DFT results

crystal & space group & experiment & method & result \\
\hline
orthorhombic CaRhBi & Pnma & - & Eliashberg theory (on r2SCAN's linear response, with PBEsol's spin-orbit correction) & electronic heat capacity coefficient calculated with r2SCAN, after any correction for spin-orbit interaction 5.40 mJ/(mol K²); r2SCAN superconducting critical temperature from the anisotropic Eliashberg equations with any spin–orbit coupling (SOC) correction applied 0.3 K; λ$_{ep}$ 0.43; isotropic Eliashberg T$_{c}$ (r2SCAN, SOC-corrected where applicable) 0.3 K; clean-limit λ$_{L}$ (r2SCAN, SOC-corrected where applicable) 73 nm; r2SCAN superconducting coherence length in the clean limit, including any spin-orbit correction 1504 nm \\
tetragonal MgCd$_{2}$ZnTe$_{4}$ & I$\bar{4}$ & - & r2SCAN+rVV10, quasi-harmonic to first order & thermal expansion coefficient along the c axis at 300 K calculated with r2SCAN 6.2 10⁻⁶/K \\
rhombohedral Bi$_{3}$ScS$_{6}$ & R$\bar{3}$ & - & HSE06 & calculated bandgap 2.3 eV \\
KHo2CuSe4 & Cmcm & - & r2SCAN & E$_{form}$ -1.8 eV atom⁻¹ \\
orthorhombic CaY$_{2}$Ge$_{4}$O$_{12}$ & Cmme & - & DD-r2SCANH with spin-orbit coupling & calculated bandgap 6.9 eV \\
monoclinic Zr$_{4}$Ta$_{2}$C$_{5}$ & C2/m & - & r2SCAN & plasma energy ħω_p (r2SCAN) 3.74 eV; 300 K resistivity of 8-nm-wide square nanowires calculated with the r²SCAN functional 42.3 μΩ cm; phonon-limited resistivity at 77 K from the Ziman formula (r2SCAN) 2.02 μΩ cm; electron transport lifetime τ$_{tr}$ at 300 K (Drude model, r2SCAN) 14.8 fs; temperature coefficient of the phonon-limited resistivity at 300 K in r2SCAN 0.474 % per K; r2SCAN electrical resistivity anisotropy ratio (max/min) 1.57 \\
monoclinic RbBa$_{2}$P$_{5}$O$_{15}$ & Pc & - & at 0 K, r2SCAN+rVV10 & largest linear electro-optic coefficient at constant strain 0.96 pm/V; largest n³r at constant strain 3.9 pm/V; maximum clamped electro-optic figure of merit n³r/ε (ε along the field) 0.57 pm/V \\
stannite Cu$_{2}$FeSnS$_{4}$ & - & band gap 1.3 eV & r2SCAN & calculated minimum direct energy gap 0.66 eV \\